- PtAuAl4 (P4/mmm), neutral Au vacancy, 24-atom cell: PBEsol density of states within about 0.4 eV of the Fermi energy 0.395 states/eV per atom